DFT results

1. AlTa$_{2}$C MAX phase [P6$_{3}$/mmc]: PET-OMAD-S (machine-learned potential) volume per atom 14.1 Å³ per atom
2. In$_{2}$Ga$_{2}$As$_{3}$Sb [Fmm2]: HISS volume per atom 26.5 Å³ per atom